Computed values

PET-OMat-S (machine-learned potential) predicts that Ti4TaC5 [R-3m] has a shear modulus (Hill average) of 175.8 GPa, a Young's modulus (Hill average) of 429.7 GPa, an elastic constant C11 of 492.3 GPa, an elastic constant C12 of 140.7 GPa, an elastic constant C13 of 147.5 GPa and an elastic constant C33 of 465.4 GPa. LDA predicts that TiGe [P-3m1] has a density of states within about 0.2 eV of the Fermi level of 0.986 states/eV per atom. MACE-MPA-0 (machine-learned potential) predicts that Sc12MnCoTe4 [P-62m] (+2.25% biaxial strain in the (0001) plane, other dimensions held) has an energy relative to the unstrained cell of 8.937 meV/atom and a mean in-plane stress, positive in tension of 2.783 GPa. GW (G0W0@PBE) predicts that Ge2SbAsTe5 [P3m1] (remark: doubtful: the step to a band edge, which was taken from another method's bands, may not hold here) has a theoretical smallest direct gap of 0.328 eV. r2SCAN+rVV10 gives Ga5AlP5As [Cm] (at a pressure of 1.5 GPa) (remark: doubtful) a mean electron effective mass of 0.26 electron masses. MACE-MPA-0 (machine-learned potential) gives PbTaO3 [Pm-3m] a shear modulus (Hill average) of 60.93 GPa, a Young's modulus (Hill average) of 164.3 GPa, an elastic constant C11 of 295.5 GPa, an elastic constant C12 of 123.2 GPa, an elastic constant C44 of 48.19 GPa and a Poisson's ratio (Hill average) of 0.348. r2SCAN+rVV10 gives TiMo3S4Se4 [Pmm2] (+1% biaxial strain in the (010) plane) an energy relative to the unstrained cell of 2.545 meV/atom and a mean in-plane stress, positive in tension of 2.242 GPa. PBE gives fluorite-type Al2Cu [Fm-3m] (remark: without LO-TO splitting) a highest zone-center phonon frequency of 272 cm⁻¹.